Task: estimate the r2SCAN+rVV10//rev-vdW-DF2 result for the reaction cyclo[C(O)CCHCHCHCCH2CH2]* → CCHCHCHCCH2CH2CO* on Rh(211) (remark: not checked against measurements; the slab's lower magnetic state isn't used).
Answer: reaction energy at infinite separation of the adsorbed species -0.42 eV

Q: What does optB88-vdW//rev-vdW-DF2 give for Co(CO)2(NO)(ads) → Co(CO)2(ads) + NO(ads) on mixed-terminated (Al/Co) CoAl(110) (remark: this method puts whole depositions too far uphill)?
A: The reaction energy at infinite separation of the adsorbed species is -0.05 eV.

Q: What does optB88-vdW//r2SCAN+rVV10 give for the reaction AlMe3 → C3H8Al* + H* (by C-H scission; AlMe3 = trimethylaluminium) at a full inhibitor layer of butanethiol (bound by BuSH → C4H9S* + ½ H2; 5.7 per nm²) on clean Ru(0001) (slab cell with a surface area of 1.57 nm²) (remark: not checked against measurements; other bonds change too; the inhibitors move aside, over an unknown barrier)?
A: The reaction energy before product desorption, relative to the separated reactants is 0.47 eV.

Task: estimate the optB88-vdW//r2SCAN+rVV10 result for the reaction O-H* + Ru(cymene)(chd) → O-Ru(cymene)(chd·H)* (Ru(cymene)(chd) = (1,3-cyclohexadiene)(p-cymene)ruthenium) on amorphous SiO2 surface bearing 4.1 OH groups per nm² (slab cell with a surface area of 1.45 nm²) (remark: not checked against measurements; one patch of a glass that a learned potential made; the slab has a lower form).
Answer: reaction energy before product desorption, relative to the separated reactants -1.51 eV

Task: estimate the r2SCAN+rVV10//rev-vdW-DF2 result for the step with initial state CO* and final state C* + O* on Mo (110) (remark: not checked against measurements).
Answer: reaction energy at infinite separation of the adsorbed species -1.88 eV

Task: estimate the ωB97M-V//r2SCAN+rVV10 result for the ligand transfer F* + AlCl(CH3)2 → Cl* + AlF(CH3)2, which hands Cl to a top Hf atom (originally bonded to 5 F and 3 O) on fluorinated m-HfO2(-111), F areal density 18.3 × 10¹⁴ cm⁻² (A = 1.31 nm² per surface cell) (remark: not checked against measurements; the ligand ends on another atom; the starting site has a lower form; the surface is metastable, as it has a lower form).
Answer: ΔEr from isolated reactants to desorbed products 0.11 eV and product desorption energy 1.20 eV

Task: estimate the r2SCAN+rVV10//rev-vdW-DF2 result for the reaction Ti(CH3)I3* → TiI3* + CH3* on Al-terminated γ-TiAl(110) (remark: this method puts whole depositions too far uphill; the slab's lower magnetic state isn't used).
Answer: reaction energy at infinite separation of the adsorbed species 0.28 eV

Q: What does PBE0-D3(BJ) on r2SCAN+rVV10 geometries give for the reaction Si-CH3 + H2O → Si-OH + CH4 of one molecule with one Si-CH3 bond in a-SiCN:H with 39 at.% H (modeled as Si36N22C28H54) (attack at the Si of one SiN2C2 unit, 1.87 Å bond picked for low saddle-point energy, leaving C attached to 3 H and 1 Si at 109°, 110° and 114° to this bond) (remark: the same calculation in r2SCAN+rVV10 missed its lab check on reaction energies; the glass is a bond-switching model)?
A: The E(reacted glass) + E(gas-phase by-product) − E(pristine glass) − E(gas-phase reactant) is -1.30 eV.

Q: What does r2SCAN+rVV10//rev-vdW-DF2 give for CH3C(C)CH3(a) → CH3C(C)CH2(a) + H(a) on the Al-terminated (110) face of Al3Ti (remark: not checked against measurements)?
A: The reaction energy at infinite separation of the adsorbed species is 0.33 eV.

Q: What does rev-vdW-DF2//r2SCAN+rVV10 give for the reaction O-H* + SiH3Me → O-SiH2Me* + H2 (SiH3Me = methylsilane) on amorphous Al2O3 surface bearing 7.2 OH groups per nm² (slab cell with a surface area of 1.11 nm²) (remark: not checked against measurements; one patch of a glass that a learned potential made; other bonds change too; the slab has a lower form)?
A: The reaction energy before product desorption, relative to the separated reactants is -0.69 eV, the overall energy change of reaction from isolated reactants to isolated products is -0.58 eV and the desorption energy of the gaseous by-product is 0.10 eV.

Task: estimate the r2SCAN+rVV10//rev-vdW-DF2 result for the reaction CH2N* → CH2* + N* on Al/Sc-terminated Al3Sc(111) (remark: not checked against measurements).
Answer: reaction energy at infinite separation of the adsorbed species -0.88 eV

Task: estimate the r2SCAN+rVV10 result for the reaction [C2H5O]* + Ru(tmm)(CO)3 → [C2H5O]Ru(tmm)(CO)2* + CO (Ru(tmm)(CO)3 = tricarbonyl(trimethylenemethane)ruthenium) at a full inhibitor layer of ethanol (bound by EtOH + OH* → C2H5O* + H2O; 4.1 per nm²) on amorphous TiO2 surface bearing 4.1 OH groups per nm² (slab cell with a surface area of 1.46 nm²) (remark: not checked against measurements; one patch of a glass that a learned potential made).
Answer: reaction energy before product desorption, relative to the separated reactants 0.71 eV

Task: estimate the r2SCAN on r2SCAN+rVV10 geometries result for the reaction P-O + H2O → P-OH + H-O of one molecule with one P-O bond in phosphorus-doped oxide (PSG) with 1 P per 8 Si (Si32P4O74 cell) (lowest located in a site search for this bond type) (remark: the same calculation in r2SCAN+rVV10 missed its lab check on reaction energies; the glass is a bond-switching model).
Answer: net reaction energy E_rxn (reference: molecule in vacuum and empty glass matrix, negative values favorable) -0.62 eV

Q: What does RPBE//rev-vdW-DF2 give for the reaction CH2NH2* → CH2* + NH2* on Si-terminated tetragonal MoSi2(112) (remark: not checked against measurements)?
A: The reaction energy at infinite separation of the adsorbed species is -0.76 eV.

Task: estimate the rev-vdW-DF2//r2SCAN+rVV10 result for the reaction HfCl4 → HfCl3* + Cl* at a full inhibitor layer of butanethiol (bound by BuSH + OH* → C4H9S* + H2O; 5.6 per nm²), less one molecule per cell, on Cu2O(100) with bridging OH at an areal density of 5.6/nm², standing in for copper's native oxide (slab cell with a surface area of 1.43 nm²) (remark: not checked against measurements; a product has no bond to the surface, and might desorb; a surface atom is drawn up, over an unknown barrier).
Answer: reaction energy before product desorption, relative to the separated reactants -1.01 eV

Task: estimate the optB88-vdW//r2SCAN+rVV10 result for the reaction [C4H10O3P]* + HfCl4 → Cl* + [C4H10O3P]HfCl3* at a full inhibitor layer of butylphosphonic acid (bound by BuPO3H2 → PC4H10O3* + ½ H2; 5.4 per nm²) on clean Cu(111) (slab cell with a surface area of 1.48 nm²) (remark: not checked against measurements; includes a rearrangement of the surface).
Answer: reaction energy before product desorption, relative to the separated reactants 0.02 eV

Task: estimate the RPBE//r2SCAN+rVV10 result for the reaction Te (adatom) + P (top layer) → Te (top layer) + P (adatom) (an adatom's exchange into the top layer) on bare GaP(110) surface (lateral cell area of 1.25 nm²) (remark: not checked against measurements).
Answer: reaction energy ΔE 0.71 eV and reaction energy to the product at the most stable site found 0.52 eV

Task: estimate the rev-vdW-DF2 result for the reaction SiH2Br* → SiH2* + Br* on Si-terminated C54-TiSi2(111) (remark: not checked against measurements).
Answer: reaction energy at infinite separation of the adsorbed species -0.08 eV

Q: What does RPBE//rev-vdW-DF2 give for the dissociation of adsorbed Ti(CH3CH(CH3)O) into adsorbed Ti and adsorbed CH3CH(CH3)O on N/Ti-terminated TiN(100) (remark: this method puts whole depositions too far uphill)?
A: The reaction energy at infinite separation of the adsorbed species is 1.15 eV.

Task: estimate the rev-vdW-DF2 on r2SCAN+rVV10 geometries result for the reaction Si-O + H2O → Si-OH + H-O of one molecule with one Si-O bond in organosilicate glass (SiCOH) with CH3/Si = 2/3 (Si27C18O45H54 model) (for cleavage of one 1.63 Å bond selected for a low transition-state energy, where the attacked Si has 4 O neighbors and the departing O has 2 Si neighbors, with an Si–O–Si angle of 126°) (remark: the same calculation in r2SCAN+rVV10 missed its lab check on reaction energies; the glass is a bond-switching model).
Answer: net reaction energy E_rxn (reference: molecule in vacuum and empty glass matrix, negative values favorable) -0.25 eV

Q: What does optB88-vdW//rev-vdW-DF2 give for the reaction H2* → 2 H* on Si-terminated IrSi(011) (axes b < a < c) (remark: not checked against measurements)?
A: The reaction energy at infinite separation of the adsorbed species is -0.51 eV.

Task: estimate the RPBE//rev-vdW-DF2 result for breakdown of Ir(CH2CHCH2)(CO)3 already adsorbed on iridium (111) into Ir(CO)3* and CH2CHCH2* (remark: this method puts whole depositions too far uphill; a bond is so stretched that an adsorbate may be little more than its pieces; a ligand is bound by another atom than usual).
Answer: reaction energy at infinite separation of the adsorbed species -0.68 eV

Q: What does r2SCAN+rVV10//rev-vdW-DF2 give for the surface dissociation step CH3C* + * → CH2C* + H* on Si/Ti-terminated Ti5Si3(0001) (remark: not checked against measurements; run without spin, with rev-vdW-DF2's change with spin added; the program warned about an electronic state)?
A: The reaction energy at infinite separation of the adsorbed species is -0.80 eV.

Q: What does RPBE//rev-vdW-DF2 give for the surface dissociation step SiCl3N(CH3)2* + * → SiCl2N(CH3)2* + Cl* on Ni/Si-terminated NiSi(111) (remark: not checked against measurements)?
A: The reaction energy at infinite separation of the adsorbed species is -1.66 eV.

Q: What does r2SCAN+rVV10 give for the reaction Be (adatom) + Al (top layer) → Be (top layer) + Al (adatom) (an adatom's exchange into the top layer) on bare AlAs(110) surface (lateral cell area of 1.36 nm²) (remark: not checked against measurements)?
A: The reaction energy ΔE is -0.10 eV.

Task: estimate the r2SCAN+rVV10 result for the reaction Si-O + HF → Si-F + H-O of one molecule with one Si-O bond in non-crystalline SiO2 with 1 mol of OH per 6 mol of Si (simulation cell Si36O75H6) (for cleavage of one 1.61 Å bond selected for a low transition-state energy, where the attacked Si has 4 O neighbors and the departing O has 2 Si neighbors, with an Si–O–Si angle of 130°) (remark: this method missed its lab check on reaction energies; the glass is a bond-switching model; the attacked bond doesn't fully break).
Answer: net reaction energy E_rxn (reference: molecule in vacuum and empty glass matrix, negative values favorable) 0.16 eV

Q: What does optB88-vdW//r2SCAN+rVV10 give for the reaction HfI4 → HfI3* + I* at a full inhibitor layer of trimethoxy(propyl)silane (bound by Si(nPr)(OMe)3 → SiC5H13O2* + CH2O* + ½ H2; 2.0 per nm²) on bare W(110) (1.48 nm² cell) (remark: not checked against measurements; the inhibitors move aside, over an unknown barrier)?
A: The reaction energy before product desorption, relative to the separated reactants is -1.16 eV.

Task: estimate the rev-vdW-DF2 on r2SCAN+rVV10 geometries result for the reaction Si-C + HF → Si-F + H-C of one molecule with one Si-C bond in SiBCN (amorphous, 8 at% H, model formula Si28B24N54C8H10) (lowest located in a site search for this bond type) (remark: the same calculation in r2SCAN+rVV10 missed its lab check on reaction energies; the glass is a bond-switching model; this glass's gap and easiest reactions may be those of defects; the attacked bond doesn't fully break).
Answer: net reaction energy E_rxn (reference: molecule in vacuum and empty glass matrix, negative values favorable) -3.35 eV

Q: What does rev-vdW-DF2 on r2SCAN+rVV10 geometries give for the reaction B-O + HF → B-F + H-O of one molecule with one B-O bond in BPSG oxide with atomic ratios B/Si = 3/14 and P/Si = 2/14 (simulation cell Si28B6P4O75) (at a single typical bond 1.35 Å long, where the attacked boron has 3 B–O bonds and the leaving oxygen has 1 O–B and 1 O–Si bonds 142° apart) (remark: the same calculation in r2SCAN+rVV10 missed its lab check on reaction energies; the glass is a bond-switching model)?
A: The net reaction energy E_rxn (reference: molecule in vacuum and empty glass matrix, negative values favorable) is -0.32 eV.

Q: What does RPBE//r2SCAN+rVV10 give for the etch step (*Si)2CF2 + F2(g) → (*Si)CF3 + *SiF (F2 breaking the C-Si back bond; once the site has reacted with 1 F2; C in place of the reacting Si atom) on silicon (100) surface in the 2×1 reconstruction with one fluorine atom at each end of every dimer (1.18 nm² slab model) (remark: not checked against measurements)?
A: The E_rxn (product minus isolated reactants) is -4.81 eV and the energy change on forming the product from the separated reactants at the most favourable site identified is -5.41 eV.

Task: estimate the r2SCAN+rVV10//rev-vdW-DF2 result for the reaction SiCl2I* → SiClI* + Cl* on Si-terminated TiSi(210) (axes b < c < a) (remark: not checked against measurements).
Answer: reaction energy at infinite separation of the adsorbed species -0.10 eV

Q: What does r2SCAN+rVV10 give for the reaction Si-O + H2 → Si-H + H-O of one molecule with one Si-O bond in amorphous SiOCN with 11% H (modelled as Si40O40N18C10H14) (lowest found in a search over such bonds) (remark: this method missed its lab check on reaction energies; the glass is a bond-switching model)?
A: The net reaction energy E_rxn (reference: molecule in vacuum and empty glass matrix, negative values favorable) is 0.03 eV.